DFT results

| Formula | Symmetry | Case | Theory | Remark | Result |
|---|---|---|---|---|---|
| NiAl | Pm3̄m | freestanding 0.74 nm thick membrane with (111) surface orientation, made, 9 atomic layers thick, Al-terminated top and bottom, top side covered with 7.1 ordered Cl adatoms per nm² | r2SCAN | - | relaxed interlayer spacing (layers 1 and 2 from the top) 1.046 Å; relaxed interlayer spacing (layers 2 and 3 from the top) 0.496 Å; relaxed interlayer spacing (layers 3 and 4 from the top) 0.957 Å |
| gaseous AlMe2F | - | name: fluorodimethylaluminium | CCSD(T)//ωB97X-D3(BJ) | not checked against measurements; the ion is at best metastable | adiabatic electron affinity 0.10 eV; anion vertical detachment energy 0.90 eV |
| gaseous GaMe3(SMe2) | - | name: (dimethyl sulfide)trimethylgallium | ωB97M-V//ωB97X-D3(BJ) | - | C 2p share of the orbital emptied by vertical ionization 74 %; Ga 4p share of the orbital emptied by vertical ionization 10 %; H 1s share of the orbital emptied by vertical ionization 6 %; C 2s share of the orbital emptied by vertical ionization 5 %; root-mean-square radius of the orbital emptied by vertical ionization 2.0 Å |
| sapphire (Al₂O₃) | - | Br replacing O, μ_tot(q = +2) = 1 μB, μ_tot(q = +1) = 0 μB, q = +2 in a metastable atomic configuration | r2SCAN | one charge is never the lowest (negative U); one charge would lose its carrier to a band; such energies were too low in their lab check | vertical emission energy if radiative (electron capture at charge +2) 6.51 eV; vertical photoionization energy (hole release from charge +2) 0.64 eV |
| cubic In₂O₃ | - | complex formed by an O vacancy defect and interstitial H, ground-state structure at each charge state q | DD-r²SCAN | the pair may not be bound; not checked against measurements | lowest principal value of the elastic dipole (positive if it expands the crystal) (charge +3, Fermi level at the valence band top) 7.5 eV; middle principal value of the elastic dipole (positive if it expands the crystal) (charge +3, Fermi level at the valence band top) 10.7 eV; highest principal value of the elastic dipole (positive if it expands the crystal) (charge +3, Fermi level at the valence band top) 12.6 eV |
| ZnInGaO4 | R3m | Ti on Zn's site, ordered model, charge +2, no free-carrier scattering, 1e20 defects/cm³ | PBEsol (partly with r²SCAN force constants) + T-matrix and Boltzmann transport | the same calculation in r2SCAN missed its lab check on dopants that give free carriers; the defect's scattering is probably a little low; the real, disordered material conducts heat much less well | mean phonon-defect scattering rate (0.5 THz) 0.020 ns⁻¹; mean phonon-defect scattering rate (1 THz) 0.33 ns⁻¹; mean phonon-defect scattering rate (1.5 THz) 2.1 ns⁻¹; mean phonon-defect scattering rate (2 THz) 19 ns⁻¹; mean phonon-defect scattering rate (3 THz) 33 ns⁻¹; mean phonon-defect scattering rate (4 THz) 55 ns⁻¹ |
| the aqueous equilibrium [In(C3H2O4)(H2O)4]⁺ + C3H2O4²⁻ ⇌ [In(C3H2O4)2(H2O)2]⁻ + 2 H2O | - | ligand, in any protonation state: malonate | PBE0-D3(BJ)/SMD//B3LYP-D4 with 12 explicit outer waters | the same calculation in ωB97M-V/SMD missed its lab check; the method's mean absolute error on like measurements is 2.2 log units | log10 of the binding constant at 25 °C 6.9 |
| α-quartz SiO₂(0001) surface bearing 9.7 geminal silanols per nm², with 6.3 OH per nm² then replaced by F | - | cell area 1.44 nm² | r²SCAN+rVV10 | - | number of broken back bonds in the cell 0.0 |